First-principles data

With r2SCAN+U, we obtain for monoclinic Na14Cu7Ti5Sn2O28 [C2/m] a wavenumber of the lowest optical phonon at the Γ point of 93 1/cm.
Calculations on orthorhombic Li2BeF4 [Cmcm] with r²SCAN yield a wavenumber of the lowest optical phonon at the Γ point of 103 1/cm and a highest Γ-point phonon frequency without LO–TO splitting of 917 1/cm.
Calculations on MnV5O12 [P2/c] with r2SCAN+U yield a wavenumber of the lowest optical phonon at the Γ point of 72 1/cm.
Calculations on NaGdTiMoO6 [P21] with r2SCAN+U yield a wavenumber of the lowest optical phonon at the Γ point of 80 1/cm.
Calculations on hexagonal Ba3Ag8 [P-6m2] with r2SCAN+rVV10 yield a wavenumber of the lowest optical phonon at the Γ point of 28 1/cm and a highest Γ-point phonon frequency without LO–TO splitting of 148 1/cm.
With r2SCAN+U, we obtain for rhombohedral GdFeO3 [R3c] a wavenumber of the lowest optical phonon at the Γ point of 112 1/cm.
Calculations on hexagonal NaSrP [P-62m] with r2SCAN+rVV10 yield a wavenumber of the lowest optical phonon at the Γ point of 93 1/cm, a max. Gamma-point phonon frequency (incl. LO/TO splitting) of 290 1/cm and a mean polar phonon frequency of 168 1/cm.
With r2SCAN+rVV10, we obtain for Bi2O2(TeO3) [C2] a wavenumber of the lowest optical phonon at the Γ point of -19 1/cm and a max. Gamma-point phonon frequency (incl. LO/TO splitting) of 766 1/cm.
With r2SCAN+U, we obtain for triclinic Na8Cu4Ti3SnO16 [P-1] a wavenumber of the lowest optical phonon at the Γ point of 99 1/cm.
With r²SCAN, we obtain for monoclinic LuB3O6 [Cc] a wavenumber of the lowest optical phonon at the Γ point of 65 1/cm.
Calculations on orthorhombic Cs4OF2 [Cmmm] with r2SCAN+rVV10 yield a wavenumber of the lowest optical phonon at the Γ point of 40 1/cm and a max. Gamma-point phonon frequency (incl. LO/TO splitting) of 314 1/cm.
With r2SCAN+rVV10, we obtain for orthorhombic BeGaAsTe [Pmn2_1] a wavenumber of the lowest optical phonon at the Γ point of 38 1/cm, a max. Gamma-point phonon frequency (incl. LO/TO splitting) of 520 1/cm and a maximum eigenvalue of the total (electronic + ionic) static dielectric tensor of 11.6.
Calculations on orthorhombic NaGdTi2O6 [Cmc2_1] with r²SCAN yield a wavenumber of the lowest optical phonon at the Γ point of 68 1/cm.
Calculations on triclinic Bi3As5O12 [P1] with r2SCAN+D4 yield a wavenumber of the lowest optical phonon at the Γ point of 37 1/cm, a max. Gamma-point phonon frequency (incl. LO/TO splitting) of 820 1/cm and a smallest eigenvalue of the total (electronic + ionic) static dielectric tensor of 8.74.
With r2SCAN+rVV10, we obtain for rhombohedral Pb25Mg7Se8S24 [R3m] a wavenumber of the lowest optical phonon at the Γ point of 31 1/cm, a max. Gamma-point phonon frequency (incl. LO/TO splitting) of 267 1/cm and a mean polar phonon frequency of 81 1/cm.
With r²SCAN, we obtain for tetragonal Ba4NiO5 [P4/nmm] a wavenumber of the lowest optical phonon at the Γ point of 30 1/cm.
With r2SCAN+rVV10, we obtain for cubic In3SnO6 [Ia-3] a wavenumber of the lowest optical phonon at the Γ point of 92 1/cm and a highest Γ-point phonon frequency without LO–TO splitting of 540 1/cm.
Calculations on triclinic Gd5Ti2TaO14 [P1] with r²SCAN yield a wavenumber of the lowest optical phonon at the Γ point of 26 1/cm.
With r2SCAN+rVV10, we obtain for orthorhombic K2LiTaSe2S2 [Fmm2] a wavenumber of the lowest optical phonon at the Γ point of 62 1/cm, a max. Gamma-point phonon frequency (incl. LO/TO splitting) of 441 1/cm and a mean polar phonon frequency of 103 1/cm.
With r2SCAN+U, we obtain for monoclinic FeTi6SbO16 [C2/m] a wavenumber of the lowest optical phonon at the Γ point of 69 1/cm.
Calculations on KUS3 [Pnma] with r²SCAN yield a wavenumber of the lowest optical phonon at the Γ point of 47 1/cm.
With r²SCAN, we obtain for cubic LaAcAl2O6 [Fm-3m] a wavenumber of the lowest optical phonon at the Γ point of 28 1/cm and a highest Γ-point phonon frequency without LO–TO splitting of 755 1/cm.
Calculations on α-Hg2MoO4 with r2SCAN+rVV10 yield a wavenumber of the lowest optical phonon at the Γ point of 47 1/cm and a max. Gamma-point phonon frequency (incl. LO/TO splitting) of 900 1/cm.
Calculations on WMoS8 [P1] with r2SCAN+rVV10 yield a wavenumber of the lowest optical phonon at the Γ point of 10 1/cm, a max. Gamma-point phonon frequency (incl. LO/TO splitting) of 475 1/cm and a maximum eigenvalue of the total (electronic + ionic) static dielectric tensor of 9.7.
With r2SCAN+rVV10, we obtain for triclinic ZrMo8O26 [P-1] a wavenumber of the lowest optical phonon at the Γ point of 41 1/cm, a max. Gamma-point phonon frequency (incl. LO/TO splitting) of 1019 1/cm and a total (electronic + ionic) dielectric constant normal to the layers of 111.98.
With r2SCAN+rVV10, we obtain for monoclinic Sc3Ge2SbTe8 [Cm] a wavenumber of the lowest optical phonon at the Γ point of 8 1/cm, a max. Gamma-point phonon frequency (incl. LO/TO splitting) of 241 1/cm and a mean polar phonon frequency of 11 1/cm.
With r²SCAN, we obtain for monoclinic Na6Cu3Ti2GeO12 [C2/m] a wavenumber of the lowest optical phonon at the Γ point of 121 1/cm.
With r²SCAN, we obtain for orthorhombic Gd2AlSbO7 [Imma] a wavenumber of the lowest optical phonon at the Γ point of -46 1/cm.
With r²SCAN, we obtain for orthorhombic CuZnTiO4 [Imma] a wavenumber of the lowest optical phonon at the Γ point of -42 1/cm.
Calculations on Mg3CdTe4 [P-4m2] with r2SCAN+rVV10 yield a wavenumber of the lowest optical phonon at the Γ point of 36 1/cm, a max. Gamma-point phonon frequency (incl. LO/TO splitting) of 288 1/cm and a mean polar phonon frequency of 194 1/cm.
With r2SCAN+U, we obtain for Na2CuTiO4 [P-1] a wavenumber of the lowest optical phonon at the Γ point of 107 1/cm.
Calculations on tetragonal FeTiTaO6 [P4_2nm] with r2SCAN+U yield a wavenumber of the lowest optical phonon at the Γ point of 40 1/cm.